First-principles data

gaseous InFI⁺, singlet, cation of: fluoroiodoindium by ωB97X-D3(BJ) => ZPE 0.073 eV
gaseous FeCp(SiH3)(CO)2⁻, doublet, anion of: dicarbonyl(cyclopentadienyl)(silyl)iron by ωB97X-D3(BJ) => ZPE 3.379 eV
gaseous Ir(MeCp)(cod)⁺, doublet, cation of: (1,5-cyclooctadiene)(methylcyclopentadienyl)iridium by ωB97X-D3(BJ) => ZPE 8.139 eV
gaseous BMe(PH3)⁻, doublet, anion of: methyl(phosphine)boron by ωB97X-D3(BJ) => ZPE 1.687 eV
gaseous IrOI, name: iodooxoiridium by ωB97X-D3(BJ) (remark: a ground state's spin is unsure) => ZPE 0.086 eV
gaseous ZnF⁺, singlet, cation of: zinc monofluoride by ωB97X-D3(BJ) => ZPE 0.045 eV, ωe 726 cm^-1
gaseous TeO⁻, doublet, anion of: tellurium monoxide by ωB97X-D3(BJ) => ZPE 0.045 eV, ωe 726 cm^-1
gaseous Zn(OAc)⁻, singlet, rearranged, anion of: (acetato)zinc by ωB97X-D3(BJ) => ZPE 1.355 eV, harmonic frequency of the softest vibrational mode 49 cm^-1, largest harmonic wavenumber 3149 cm^-1
gaseous Ta(OMe)2⁺, triplet, cation of: dimethoxotantalum by ωB97X-D3(BJ) (remark: a ground state's spin is unsure) => ZPE 2.297 eV
gaseous Nb(OMe)2⁺, triplet, cation of: dimethoxoniobium by ωB97X-D3(BJ) => ZPE 2.289 eV
gaseous MoCl(CO)4, name: tetracarbonylchloromolybdenum by ωB97X-D3(BJ) => ZPE 0.917 eV
gaseous Zr(OMe)3(SMe)⁻, doublet, anion of: (methanethiolato)trimethoxozirconium by ωB97X-D3(BJ) (remark: the ion is at best metastable) => ZPE 4.403 eV